Task: estimate the PET-MAD-S 1.6 (machine-learned potential) result for Ti3MoSi3Ge (Pm, No. 6) (uniaxially strained by -1% along [100]).
Answer: volume per atom 15.1 Å³/atom